Computed values

HSE06 run on N dangling bond (backed by two Si) with added H near the interface of Si₃N₄ on the polar faces of GaN, depth 5.4 Å in a-Si₃N₄ from interface 1 with the Ga face (0001) of GaN (remark: one site in one model; a lower structure may be missing; a form with H as a separate proton is probably lower; not checked against measurements) finished: H passivation (binding) energy vs. interstitial H at 1.8 Å depth in amorphous Si₃N₄, EF − EV = 0 in GaN, positive if bound = -2.57 eV